gas-phase dissociation Ti(GeH3)Cl3⁺ (rearranged) → Ti(GeH3)Cl2⁺ (rearranged) + Cl
functional: ωB97M-V//ωB97X-D3(BJ)
remark: not checked against measurements; a ground state's spin is unsure
energy of dissociation at 0 K: 4.11 eV

Hf₀.₅Zr₀.₅O₂ (Pca2₁) doped with Ti at 6.25% of the cation sublattice, uniform cation-plane-crossing switching path through Pbcm (oxygen crosses), (001) film, ε_biax = +2%, one quasirandom Hf₁₅Zr₁₅Ti₂O₆₄ cell
functional: PBEsol
remark: not checked against measurements
ferroelectric switching barrier: 153.2 meV per formula unit
ΔE between final and initial polarization states, E_final − E_initial, with dopants kept on their original sites: 0.5 meV per formula unit
spontaneous polarization P_s (half the switched charge along c): 73.7 μC cm⁻²

clean (0001) facet of Co, MoCl5 adsorbed on a full inhibitor layer of acetylacetone (enol) (bound by Hacac → C5H7O2* + ½ H2; 2.7 per nm²), less one molecule per cell,, 1.47 nm² periodic slab, gas held at 10 Pa
functional: transition-state theory on rev-vdW-DF2//r2SCAN+rVV10
remark: not checked against measurements; the inhibitors move aside, over an unknown barrier; with estimated vibrations
log10(equilibrium coverage) of the molecularly adsorbed species at 400 °C, as a fraction of sites and with reactions neglected: 0.0

Pt(111)/w-Al₀.₆₇Sc₀.₃₃N(0001)/Pt(111) capacitor in short circuit, 8 cation planes thick, ordered alloy with zigzag chains of the rarer cation, at +1% biaxial strain, fcc Pt strained to fit the film, abrupt single-domain model
functional: r2SCAN+rVV10
remark: not checked against measurements
out-of-plane polarization at the film center normalized to the bulk value: 102 %

SiMe3(OMe) adsorbed on diamond(100)-(2×1), with one H on each dimer atom, coverage 0.99 per nm², intact
functional: RPBE-D3//r2SCAN+rVV10
remark: not checked against measurements
adsorbate binding energy E_b (more negative = stronger binding): -0.42 eV

gas-phase dissociation Si(NMe2)3(OiPr) → Si(NMe2)2(OiPr) + NMe2
functional: ωB97M-V//ωB97X-D3(BJ)
remark: not checked against measurements
bond dissociation energy (BDE) at 0 K: 4.39 eV

interstitial H near the interface of nitrided SiO2 on the polar faces of 4H-SiC, 1.0 Å into the 4H-SiC from interface 1, the Si face, (0001), of 4H-SiC against nitrided SiO2, bonded to 1 C + 1 Si at charge +1, bonded to 2 Si at charge -1
functional: r2SCAN
remark: one site in one model; its depth differs with its charge; the same calculation in HSE06 missed its lab check
effective Hubbard correlation energy U of the defect at charge 0: -0.39 eV

amorphous indium gallium oxide (1:1 In:Ga) with one O replaced by F, average of 3 sites where the defect anion has 1 In and 2 Ga neighbors, Fermi level at the CBM, relative to ½F₂ and ½O₂
functional: HSE06
remark: a learned potential made the glass; not checked against measurements; some sites trap no further electrons
defect formation energy, q = +1: -0.30 eV

a-HfO₂ slab with 6.7 surface OH per nm², reaction MoCl5 → MoCl4* + Cl*, A = 1.19 nm² per cell
functional: HSE06-D3(BJ)//r2SCAN+rVV10
remark: r2SCAN+rVV10 missed its lab check on barriers; includes a rearrangement of the surface; one patch of a glass that a learned potential made; other bonds change too
E_a from the adsorbed state: 0.20 eV

Si(111) with every top Si atom bearing a single H, etch step H2O2(g) → H2O (near the surface, with no covalent bond to it) + O (on its neighbour Si and the site's own Si), with the surface's Si-Si (the named bond) parted (the first reaction of H2O2 near the Si-Si back bond of (*Si)3SiH), surface area of 1.15 nm² per cell
functional: transition-state theory on r2SCAN+rVV10
remark: this method missed its lab check on barriers; a structure isn't fully relaxed; another bond may react more easily
log10 of the rate in s⁻¹ at which a free site reacts over the barrier with the gas at 1 Torr, 25 °C: -10.9
log10 of the rate in s⁻¹ at which a free site reacts over the barrier with the gas at 1 Torr, 250 °C: -5.2
log10 of the rate in s⁻¹ at which a free site reacts over the barrier with the gas at 1 Torr, 600 °C: -1.9
log10 of the unimolecular rate constant in s⁻¹ at 25 °C, adsorbed state to transition state: -3.8
log10 of the unimolecular rate constant in s⁻¹ at 250 °C, adsorbed state to transition state: 2.9

amorphous Si₃N₄ with surface densities of 4.3 NH₂ and 4.3 NH per nm², (cyclopentadienyl)tris(dimethylamido)hafnium adsorbed on a full inhibitor layer of acetylacetone (enol) (bound by Hacac + NH2* → C5H7O2* + NH3; 3.4 per nm²), less one molecule per cell,, A = 1.16 nm² per cell
functional: r2SCAN+rVV10
remark: one patch of a glass that a learned potential made; the slab has a lower form
shortest distance from the molecule's N to an inhibitor's H: 2.50 Å
vertical position of the precursor's Hf atom relative to the topmost non-hydrogen atom of the unperturbed layer, positive above: 2.0 Å
net Bader charge of the adsorbed molecule: 0.02 e

the aqueous equilibrium [MoO2Cl2(H2O)2] ⇌ [MoO2Cl2(OH)(H2O)]⁻ + H⁺
functional: LC-ωPBE-D3(BJ)/SMD//B3LYP-D4 with no outer waters and a literature proton hydration energy
remark: the same calculation in ωB97M-V/SMD missed its lab check; the method's mean absolute error on like measurements is 4.1 log units
acid ionization constant (pK_a) at 25 °C: 1.1

wurtzite AlN co-doped with Mg (16.7% of cation sites) and Ta (8.33% of cation sites), (0001) layer biaxially strained by -1%, one Al₃₆Mg₈Ta₄N₄₈ quasirandom cell, no configurational averaging
functional: PBEsol
remark: not checked against measurements
cell parameter a: 3.157 Å
cell length c: 5.071 Å

Si₃₆N₂₂C₂₈H₅₄ model of a-SiCN:H at 39 at% H, reaction Si-CH3 + H2S → Si-SH + CH4 of one molecule with one Si-CH3 bond, attack at the Si of one SiN1C3 unit, 1.88 Å bond picked for low saddle-point energy, leaving C attached to 3 H and 1 Si at 106°, 112° and 116° to this bond
functional: r2SCAN+rVV10
remark: the glass is a bond-switching model
zero-point energy correction to the pre-reaction complex energy (relative to the free gas and the empty glass): 0.05 eV
zero-point vibrational energy (ZPVE) correction to the saddle-point energy relative to the free molecule and the gas-free glass: 0.03 eV
change in zero-point energy on reaction, from the free gas and the empty glass to the reacted glass and the free by-product: 0.08 eV

a-In–Ga–Zn–O with cation ratio In:Ga:Zn = 1:1:2, Zn atom (bonded to 4 O at 1.95 to 2.12 Å), no defects, quench #4
functional: LAK on r2SCAN geometries
remark: such values missed their lab check; a learned potential made the glass
⁶⁷Zn quadrupolar coupling constant C_Q: 19.6 MHz

interstitial O in a stack of amorphous HfO2 between TiN(001) electrodes, 1.9 Å from the electrode's outer plane at interface 2, 8.6×10¹³ per cm²
functional: r2SCAN
remark: one site in one model; the defect moves or rebonds away from this site; includes a wider rearrangement of the stack; not checked against measurements
E_f at the electrode's E_F (O₂ molecule reference): -4.78 eV

EtSH adsorbed on dried amorphous SiO2, with strained, exposed Si and 1.4 free OH per nm², coverage 0.69 per nm², reacted: split into C2H5S (on Si) and H (on O), 1 S-H bond opened
functional: r2SCAN+rVV10
remark: this method missed its lab check; one small patch, and a learned potential made the glass; the surface is metastable, as it has a lower form; other products may be lower
reactive adsorption energy relative to the gas-phase molecule (negative = exothermic): -1.24 eV

c-boron phosphide
functional: PBEsol
B self-force constant (same in all directions): 19.6 eV/Å²

the gas-phase dissociative electron attachment e⁻ + Ru(C2H4)(CO) → Ru(CO)⁻ + C2H4
functional: ωB97M-V//ωB97X-D3(BJ)
remark: not checked against measurements; a ground state's spin is unsure
thermochemical onset at 0 K: 0.39 eV

isolated Mo adatom on 2 ML of pseudomorphic Ir on Ru(0001)
functional: PBEsol
remark: not checked against measurements; the added element's arrangement is assumed
adatom migration barrier for hopping in the most favourable direction: 0.633 eV

perovskite polymorph of BaSnO₃, (111)-oriented single-domain C2/c film, misfit strain u_m = -2%, pseudocubic axes ordered a ≤ b ≤ c, 0 K, fixed-strain boundary conditions
functional: LDA
remark: not checked against measurements; its symmetry isn't settled
effective dielectric constant perpendicular to the film plane over a ±1 MV/cm field range: 19.5
electric-field-induced polarisation normal to the film plane at 1 MV/cm: 1.64 μC cm⁻²
energy stored per unit volume at a through-thickness field of 1 MV/cm: 0.82 J/cm³

a-In–Ga–Zn–O with cation ratio In:Ga:Zn = 2:1:1, O atom (bonded to 3 In; 3.20 Å from the defect) at an O vacancy holding one H (charge +1; as H on metal; the missing O was bonded to 3 In and 1 Zn; nearest metals Zn at 1.9 Å, In at 2.1 Å, In at 2.5 Å, In at 2.6 Å and Zn at 3.5 Å)
functional: r2SCAN
remark: such values missed their lab check; a learned potential made the glass
¹⁷O quadrupole coupling constant (C_Q): 5.32 MHz
EFG asymmetry parameter η: 0.46

SiHI₃ adsorbed on the Si-terminated CoSi₂(111) surface
functional: detailed balance with unit sticking on r2SCAN+rVV10//rev-vdW-DF2
remark: the same calculation in rev-vdW-DF2 missed its lab check on binding energies
log10(k_des/s⁻¹) at 200 °C: 10.9
log10(k_des/s⁻¹) at 300 °C: 12.0
log10(k_des/s⁻¹) at 400 °C: 12.7

the reaction Al(iPr-amd)(CH3)2* → Al(CH3)2* + iPr-amd* on Cu(111), iPr-amd: N,N'-diisopropylacetamidinate
functional: harmonic transition-state theory on optB88-vdW//rev-vdW-DF2
remark: the same calculation in rev-vdW-DF2 missed its lab check on barriers
decadic logarithm of the forward rate coefficient in s⁻¹ at 200 °C: 1.3
decadic logarithm of the forward rate coefficient in s⁻¹ at 300 °C: 3.0
decadic logarithm of the forward rate coefficient in s⁻¹ at 400 °C: 4.3
log₁₀(k_−1/s⁻¹), reverse step, per site with θ = 1 for each reacting adsorbate, T = 300 °C: 9.6
reactive sticking coefficient at 300 °C (log10): -5.5